DFT results

| Compound | System | Functional | Remark | Net spin on all the In atoms [electrons] | Net spin on all the O atoms [electrons] |
|---|---|---|---|---|---|
| bixbyite In2O3 | indium vacancy defect, q = -2, S = 1/2, 6-fold coordinated In site with a mean O–In distance of 2.19 Å, approximate C1 symmetry | HSE | this charge is never the stable one | -0.02 | 1.02 |